First-principles data

crystal	space group	theory	largest atom-resolved magnetic moment [μB]	μ0M [T]	min(E_non-FM) − EFM [meV per magnetic atom]	measured
MnScO3	Cc	r2SCAN+U	3.36	0.85	8.2	MnScO3 (hexagonal, P63cm): ordered moment = 4 μB (for Mn, 4.2 K, approximate)